First-principles data

crystal; space group; functional; hole mass along the a-axis [m_0]; hole eff. mass (c direction) [m_0]; effective mass of holes in the b direction [m_0]
SrY2S4; Pnma; r²SCAN; 0.51; 1.6; 2.6